When K2Pb2Si2O7 (P-3m1) is calculated with r2SCAN, the magnetic moment is 0.00 μ_B/atom.
When SiAsCl (Pnnm) is calculated with r2SCAN+D4, the electron effective mass for density of states calculations is 1.21 m_0, the minimum energy separation to the next conduction band for states near the CBM is 0.00 eV, the effective electron mass m<sub>n</sub>* in the direction of lowest mass is 0.13 m_0, the electron effective mass in the heaviest direction is 4.96 m_0, the energy separation to the next conduction band at the CBM is 0.05 eV and the valence-band DOS effective mass is 1.10 m_0.